Simulation summary

[r²SCAN] a-InGaZnO₄ (cooling rate 3 K/ps), Zn atom (bonded to 4 O; 3.35 Å from the defect) at interstitial H (charge -1; as a hydroxyl; nearest metals Ga at 2.4 Å, Zn at 2.5 Å, Zn at 2.6 Å, In at 2.7 Å and In at 2.8 Å) (remark: such values missed their lab check; a learned potential made the glass; metals trap two of the electrons, and in HSE06 such forms are almost never as stable as charge +1; includes a lasting rearrangement of the glass): C_Q(⁶⁷Zn) = 26.5 MHz, quadrupolar asymmetry = 0.17